CuNbRu$_{2}$ (P4/mmm, No. 123) was studied in r²SCAN, where its product of resistivity and electron mean free path in the ab plane equals 6.520 10⁻¹⁶ Ω m² and its product of resistivity and electron mean free path along the c direction equals 12.48 10⁻¹⁶ Ω m².

Hg$_{4}$S$_{2}$SeTe (C2/m, No. 12) was studied in LDA, where its atomic volume equals 22 Å3/atom.

LaAlO3 (Imma) (on the lattice of YAlO3) was studied in r²SCAN (remark: without LO-TO splitting), where its highest optical phonon frequency at Γ equals 859 cm-1.

Within r²SCAN, LiCa2AsO (P4/mmm) (on the lattice of LiCa2PO) is found to have a calculated min. direct gap of 0.611 eV.